formula  symmetry  case  functional  remark  result
rhombohedral Cu₂NiAu₃Ag₃In₆  No. 146  -  DFT (PBEsol)  -  energy of formation -0.06 eV per atom
(1 0 0) monoclinic Al₅P₃As₂ surface  No. 5  d_slab = 13.2 Å  DFT (r2SCAN)  -  electron affinity 4.68 eV
BaIrPtO6  P312  -  DFT (PBEsol)  -  energy of formation -1.22 eV per atom
tetragonal CuGa₅Te₈  No. 111  Cu(Ga)⁰ center (site 1 of 2), pure-element reservoirs, 28-atom supercell  DFT (r2SCAN)  -  defect formation energy 0.91 eV
WMoSSe3  Pmm2  neutral Mo-on-Se antisite (site 2 of 3), 48-atom cell, from the pure elements  rVV10  -  defect formation energy 4.61 eV
MnP-type PdSi  Pnma  Sn substituting for Si, 1 in 16  DFT (PBEsol)  -  density of states within about 0.4 eV of the Fermi level 0.275 states/eV per atom
BaCoSi₂  -  (100) thin film, roughly 10 angstroms thick, using the ordered phase's crystallographic axes  DFT (PBEsol)  -  lattice constant a 6.367 Å; lattice constant b 6.393 Å; mean distance to the nearest neighbour 2.519 Å; height between the outermost atoms 8.541 Å
(0001) rhombohedral Co₃Ga₂Al₂ surface  No. 166  d_slab = 12.8 Å  HISS  doubtful: it includes the strain energy of another functional's geometry  surface energy 1.67 J/m²